First-principles data

Q: What does DFT-HSE06 give for CaRh₂GaSi [#107] (remark: doubtful: it includes the strain energy of another functional's geometry)?
A: The energy of formation is -1.01 eV/atom.

Q: What does DFT-r2SCAN give for the (010) surface of Na₂AuCoO₄ [#38] (7.2 Å film) (remark: not the ground state)?
A: The largest spin moment on one atom is 1.627 μB.

Task: estimate the DFT-r2SCAN result for a neutral vacancy on the phosphorus sublattice (V_P) (site 2 of 2) in Al₃N₂P [#8] (36-atom cell).
Answer: net spin moment of the cell 1 μB and largest spin moment on one atom 0.087 μB

Q: What does PET-OMat-S (machine-learned potential) give for vanadium replacing tungsten (next to 5 S and 1 Te) in a sheet of ordered WS₁.₅Te₀.₅ (1 in 12)?
A: The substitution energy is -0.56 eV.

Q: What does DFT-HSE06 give for a neutral arsenic antisite on the aluminum site (As_Al) (next to 1 As and 3 P) in GaAl₆P₄As₃ [#44] (28-atom cell, from the pure elements) (remark: doubtful: it includes the strain energy of another functional's geometry)?
A: The defect formation energy is 3.04 eV.

Task: estimate the HSE12 result for Sn substituting for As in Pd2AsTe [P21/c] (1 in 8).
Answer: density of states within about 0.4 eV of the Fermi level 0.339 states/eV per atom

Q: What does TM give for rhodium replacing copper (Rh_Cu) (site 1 of 2) in famatinite-type Cu₃AsSe₄ (1 in 12) (remark: doubtful: it includes the strain energy of another functional's geometry)?
A: The substitution energy is 0.65 eV.

Q: What does PET-MAD-S 1.6 (machine-learned potential) give for W substituting for Nb in Zr3NbCu2 [P4/mmm] (1 in 4)?
A: The substitution energy is 0.13 eV.

Q: What does DFT-PBEsol give for the (110) surface of NiAsO4 [I41md] (13.2 Å film)?
A: The surface energy is 0.73 J/m2.

Q: What does DFT-r2SCAN give for the (11-20) surface of SnGeSeTe [R3m] (4.2 Å film)?
A: The mean distance to the nearest neighbour is 2.676 Å, the distance between the film's outermost nuclei is 2.003 Å and the shortest distance between two atoms is 2.599 Å.

Q: What does r²SCAN-L give for TaMnNi₁₄ [#123]?
A: The density of states within about 0.4 eV of the Fermi level is 1.194 states/eV per atom, the spin polarisation near the Fermi level is -40.28 % and the largest spin moment on one atom is 3.320 μB.

Q: What does DFT-HSE06 give for La₆InGe₂ [#189]?
A: The computed band gap is 0.00 eV.